Calculated properties

| formula | space group | case | experimental value | functional | result |
|---|---|---|---|---|---|
| CaFe4Sb12 | Im-3 | - | - | r2SCAN meta-GGA | V/N 22.9 Å³/atom |
| ZnBiSb | P1 | - | - | r2SCAN, with independent particles | k (film, λ = 193 nm) 2.04; film refractive index at 193 nm 0.72 |
| magnesium hexaboride (MgB6) | Pm-3m, #221 | - | - | Meep, on r2SCAN with the gap of HSE06 | WGP extinction ratio at 365 nm 5.7 dB; 365 nm transmittance as a wire-grid polarizer 87 % |
| Ge1 O5 Sr1 Ti1 | P21/c, #14 | - | - | HSE06 hybrid DFT | calculated bandgap energy 4.59 eV |
| Co7 Ge1 | Cmmm, #65 | - | - | r2SCAN meta-GGA | maximum magnetic moment on an individual atom 1.87 μB; Js 1.58 T; spin polarization ratio at the Fermi energy (absolute value) 49 %; E(lowest non-FM order) − E(FM) 145 meV per magnetic atom |
| Al1 In1 Te2 | I4/mcm, #140 | - | - | HSE06 with spin-orbit coupling where it matters, at 300 K | HSE06 electron DOS mass 0.41 m₀ |
| Nb4AlC3 MAX phase | - | - | - | r2SCAN meta-GGA | intrinsic London penetration depth from r²SCAN, with any correction for spin-orbit coupling 76 nm; ξ_clean (r²SCAN, incl. spin-orbit coupling correction, if any) 1266 nm; product λ⟨ω²⟩ of EPC constant and mean square phonon frequency in r2SCAN, with any SOC correction 650 meV²; α²F-weighted log-average phonon energy from r2SCAN, including any correction for SOC 29.8 meV |
| NdFe4Co | P-6m2 | (10-10) surface | - | r2SCAN meta-GGA | surface energy 1.76 J m-2 |
| gold (Au) | Fm-3m, #225 | (111) face | Au (Fm-3m): mean surface energy 1.37 J/m² | r2SCAN meta-GGA | surface energy 0.87 J m-2 |
| SiAsSe | Pnna | - | - | HSE06+D3 | V/N 23.0 Å³/atom |
| B3 O6 Sc1 | C2, #5 | - | - | r2SCAN, of the electrons alone, at long wavelengths | Δn 0.110; RI 1.660 |
| Ag4 Cd1 Sr1 | P-6m2, #187 | - | - | DFT (PBEsol) | net magnetic moment μ 0.00 Bohr magnetons per atom |
| Al1 Cu1 Mg2 S4 | I-42m, #121 | temperature: 300 | - | Boltzmann equation in the hybrid HSE06 | average lattice thermal conductivity at 300 K from the Boltzmann transport equation (HSE06) 5.23 W/mK; smallest principal value of the HSE06 BTE lattice thermal conductivity tensor at 300 K 5.06 W/mK; ratio of κL along the most conductive direction to that along the least conductive at 300 K (Boltzmann transport, HSE06) 1.10; HSE06 mean relative line width of the phonon modes at 300 K from the Peierls-Boltzmann equation 2.62 %; off-diagonal share of the lattice thermal conductivity at 300 K in an HSE06 BTE calculation 3.65 % |
| As1 P2 Sr3 | P-62m, #189 | - | - | perturbation theory (r2SCAN) | ion-clamped dielectric constant passed to AMSET 6.8 |
| HfNb3C4 | Pm-3m | - | - | Ziman's formula (on r2SCAN's electron-phonon coupling, with PBEsol's spin-orbit correction) | temperature coefficient of the phonon-limited resistivity at 300 K (r2SCAN, with any spin-orbit correction) 0.402 % per K |
| Nd6Zn5 | I4/mmm | - | - | DFT (PBEsol) | mass density 7.32 g cm⁻³; energy relative to competing phases 3 meV per atom; density of states at the Fermi energy 1.09 per eV per atom |
| dipotassium tungstate (K2WO4) | C2/m, #12 | - | - | TASK | TASK-calculated energy separation between the lowest direct gap and the fundamental gap 0.14 eV |
| Ba1 O4 Ru1 | P21/c, #14 | gap: HSE06, wavelength: 225, period: 100, width: 30, height: 150 | - | r2SCAN with the gap of HSE06, with independent particles | film refractive index at 225 nm 2.14; k (film, λ = 225 nm) 0.43 |
| Mg1 N5 Zr4 | C2/m, #12 | - | - | r2SCAN meta-GGA | V/N 11.8 Å³/atom |
| Al1 Pu3 | Pm-3m, #221 | - | - | r2SCAN meta-GGA | E_f -0.32 eV per atom |
| Cl5 Hg2 K1 | P21/m, #11 | - | - | a fit to the RPA's screening (on r2SCAN's bands) | inverse screening length 1.26 Å⁻¹ |
| Mg2 Sb4 Sr3 | C2/m, #12 | - | - | r2SCAN+rVV10 | bulk modulus B0 39 GPa |
| As2 Ni7 Sb1 | I4/mmm, #139 | - | - | r2SCAN meta-GGA | net magnetic moment μ 0.00 Bohr magnetons per atom |
| murdochite-type Ni6MnO8 | - | - | - | r2SCAN+U | E_f -1.37 eV per atom |